Simulation summary

1. hydroxylated α-Al2O3(0001), with 15.3 bridging OH per nm², band of the O-H stretch of OH bonded to two Al (the lower in wavenumber of 2 such; one mode per cell) at the reacting site before the step O-H* + Si(nPr)Cl3 → O-Si(nPr)Cl2* + HCl, 1.4 nm² cell: r2SCAN+rVV10 (remark: not checked against measurements) infrared intensity (per cell, field normal to the surface) 7.1 km/mol